DFT results

La₃YO₆(111) in No. 206, against: InP / r²SCAN / semilocal ionization energy: 5.27 eV / CBM depth below vacuum (semi-local functional): 1.77 eV
ZrZn₃ in No. 194 / r²SCAN / bulk modulus B0: 112 GPa
Y₂SbS in No. 62, face: (1 1 1) / r²SCAN / (111) surface energy (lowest-energy termination): 0.88 J m-2 / work function of the most stable (111) termination: 3.79 eV
ThFeCo₄(11-20) in No. 187 / r²SCAN / E_vac − EF: 3.9 eV
Te2O5 in P21, (102) surface / r²SCAN / surface formation energy: 0.8 J m-2
LaAgCdAs₂ in No. 156 / r²SCAN / E_f: -0.8 eV per atom
Nb₄AlC₂ in No. 194 / r²SCAN / average surface energy γ_avg of the Wulff particle: 2.40 J m-2 / percentage of total facet area from the dominant form in the equilibrium morphology: 43 % / equilibrium crystal shape (ECS) flatness: 1 / equilibrium crystal shape (ECS) elongation: 1.01 / sphericity of the equilibrium crystal shape: 0.95 / energy of formation of a 5 nm nanocrystal: -0.265 eV per atom
Re₃Fe₁₃(111) in No. 38 / r²SCAN / surface formation energy: 2.7 J m-2
rock salt CaTe(100) / band alignment (HSE06, as a correction to r2SCAN+rVV10) / CBM energy above the H⁺/H₂ level at pH 7 (HSE06): 1.21 eV / band-edge overpotential for oxygen evolution χ(O₂) at pH 7 (HSE06): -0.31 eV / HSE06 limiting driving force for water splitting at pH 7 on the most stable surface: -0.31 eV
rhombohedral Bi₂Te₃ / r²SCAN / theoretical Eg^dir: 0.87 eV [expt.: smallest direct gap = 0.18 eV]
Si₂BAs in No. 122 / r²SCAN / E_f: -0.1 eV per atom
UPtGa₅ in No. 123 / r²SCAN / lowest energy change on exchanging the positions of two dissimilar atoms: 1.84 eV
Na₅InS₄(100) in No. 11 / r²SCAN / surface formation energy: 0.3 J m-2
UCrC₂(111) in No. 62 / r²SCAN / E_vac − EF: 3.5 eV
RbDyZnTe₃(010) in No. 63 / r²SCAN (remark: 4f levels left out) / CBM depth below vacuum (semi-local functional): 1.36 eV / semilocal ionization energy: 3.11 eV
HoZr3Ir2 in Pmc21 / r²SCAN (remark: 4f levels left out) / theoretical energy gap: 0.0 eV